Task: estimate the r2SCAN ΔSCF on r2SCAN+rVV10 geometries result for a surface Hf atom (bonded to 6 O, and to N of the adsorbate; 1.8 Å below the adsorbate-free surface's top heavy atom) beside intact adsorbed SiH3(NMe2) on hydroxylated m-HfO2(-111) slab with 2.3 singly coordinated and 2.3 bridge-bonded OH groups per nm² of surface (adsorption density 0.76 nm⁻²) (remark: its lab check passed, but had no case like this; its calibration, in a metal, may not carry over; less sure for a transition metal in a compound).
Answer: Hf 4f7/2 core ionization energy (relative to the vacuum level of the surface with no adsorbate, calibrated using one experimental peak) 21.43 eV

Q: What does HSE06 ΔSCF on r2SCAN+rVV10 geometries give for a Hf atom (in C8H25HfN4; bonded to 4 N, and to 2 O of the surface) of reacted Hf(NMe2)4 (split into C6H18HfN3 (on O) and C2H7N (with H from the slab, with no bond to the surface)) on AlN(10-10), with one OH on each top Al and one H on each top N (coverage 1.08 per nm²) (remark: its lab check passed, but had no case like this; the surface is metastable, as it has a lower form; its calibration, in a metal, may not carry over; other products may be lower; less sure for a transition metal in a compound)?
A: The Hf 4f7/2 core ionization energy (relative to the vacuum level of the surface with no adsorbate, calibrated using one experimental peak) is 19.63 eV.